Calculated properties

| compound | symmetry | method | result |
|---|---|---|---|
| NbPt<sub>5</sub>Cu intermetallic | P4/mmm | r2SCAN | E<sub>f</sub> -0.4 eV per atom |
| CrP<sub>3</sub>O<sub>9</sub> | Cc | r2SCAN+U | VB effective density of states at 300 K 2.2e+20 cm^-3; energy separation to the next valence band of the same spin 0.05 eV; ΔE to VB top of opposite spin 0.97 eV |
| ZrRuSi (zirconium ruthenium silicide) | Pnma | r2SCAN | avg. Im ε<sub>inter</sub> for λ from 800 to 2500 nm 30 |
| Li<sub>2</sub>Sr<sub>2</sub>AlP<sub>3</sub>O<sub>12</sub> | P2<sub>1</sub>/c | HSE06 | calculated energy band gap 7.4 eV |
| SrMg<sub>10</sub>Zn<sub>2</sub> intermetallic | Fmmm | r2SCAN | unscreened plasma frequency 4.70 eV; root-mean-square Fermi velocity 7.07 ×10⁵ m/s; figure of merit ρ<sub>0λ</sub> 17.0 ×10⁻¹⁶ Ω m²; smallest intraband plasma frequency 4.23 eV; maximum plasma frequency 5.42 eV; product of resistivity and electron mean free path along the most favourable axis 14.3 ×10⁻¹⁶ Ω m² |
| NaLiNb2Se4 | P-3m1 | r2SCAN | energy separation between the two highest valence bands 0.52 eV |
| YSc<sub>2</sub>InN (yttrium scandium indium nitride) | P4/mmm | r2SCAN | compression modulus 104 GPa |
| Sc<sub>2</sub>Ni<sub>2</sub>Sn<sub>3</sub> intermetallic | Cmcm | r2SCAN | average volume of scandium atoms by Bader partitioning 12.5 Å^3; average volume of nickel atoms by Bader partitioning 15.2 Å^3; average volume of tin atoms by Bader partitioning 26.9 Å^3 |